DFT results

compound	case	method	remark	initial-state contribution to the In 1s binding energy shift from the average over In atoms in the defect-free film [eV]	defect-induced initial-state shift in the In 1s binding energy of the same atom [eV]
reduced-density amorphous InGaZnO4 (ρ = 5.53 g cm⁻³)	In atom (bonded to 5 O; to 6 O without the defect; 2.59 Å from the defect) at an O vacancy holding one H (charge +1; as H on metal; the missing O was bonded to 2 In, 1 Ga and 1 Zn; nearest metals Ga at 1.8 Å, In at 2.2 Å, In at 2.6 Å, Zn at 3.6 Å and Zn at 3.7 Å)	r2SCAN	not checked against measurements; a learned potential made the glass; includes a lasting rearrangement of the glass; without the cell's charged background, about 0.2 eV higher per unit of positive charge; with the core hole its sign may differ	-0.15	0.07